First-principles data

formula; space group; functional; remark; result; lab value
K2Ca(SeO3)2; R-3m; r²SCAN+rVV10; -; "work of adhesion to Ag(111) by r2SCAN+rVV10 0.27 J/m²; energy of the interface with Ag(111) by r2SCAN+rVV10 1.26 J/m²; wetting ratio with Ag(111) by r2SCAN+rVV10 0.11"; -
2D heterostructure CaFI/BiTeI; -; r²SCAN+rVV10; -; "binding energy 9.54 meV/Å²; spacing 3.81 Å; interface dipole -0.0377 eV"; -
MnTe(11-20)/hexagonal CdSe(10-10); -; r²SCAN+rVV10; -; "work of separation 0.694 J/m²; shortest distance across 2.60 Å; interface dipole -0.0113 eV"; -
As2O5(100)/Ga2AsP(001) [zincblende (100)]; -; r²SCAN+rVV10 with HSE06 band edges; -; "valence offset (film less substrate) -3.83 eV; conduction offset (film less substrate) -1.80 eV"; -
Fm-3m ThN(111) on P63/mmc Mg(0001); -; r²SCAN+rVV10; -; "work of separation 1.59 J/m²; shortest distance across 2.08 Å; contact potential 0.802 eV"; -
IrO2(100) on a TiO2(110) (P4_2/mnm) substrate, lattice match 2; -; r²SCAN+rVV10 with HSE06 band edges; this method failed a lab check: a barrier's change between two metals on one substrate; "electron barrier 0.620 eV; hole barrier 2.75 eV"; -
CaGeN2(001)/BeTe(100); -; r²SCAN+rVV10; -; "work of separation 2.03 J/m²; shortest distance across 1.55 Å; interface dipole -1.89 eV"; -
Si(110)/cubic GaN(110); -; r²SCAN+rVV10 with HSE06 band edges; -; "valence offset (film less substrate) 1.83 eV; conduction offset (film less substrate) -0.0591 eV"; the interface of GaN with Si: valence band offset = 1.8 eV (in size), conduction band offset = 0.5 eV (in size)
AlP–ZnSe heterointerface, coherently strained to (110)-oriented GaAs0.5P0.5; -; HSE06+SOC; this method failed a lab check: barrier for electrons; electron barrier from the first layer into the second 0.237 eV; -
Hf(10-10) contact to 1L-SnSe2; -; r²SCAN+rVV10; the sheet didn't stay whole; "unrelaxed work of separation 6.79 J/m²; spacing 1.45 Å; work function of the contact 3.93 eV; change of vacuum level on adding the sheet 1.75 eV"; -
Au(100)/IrAs3(100); -; r²SCAN+rVV10; -; "shortest distance across 2.40 Å; interface dipole -0.0320 eV"; -
Fm-3m Rh(110) on Pnnm InS(010), fit 4; -; r²SCAN+rVV10 with HSE06 band edges; this method failed a lab check: a barrier's change between two metals on one substrate; "electron barrier 1.22 eV; hole barrier 0.667 eV"; -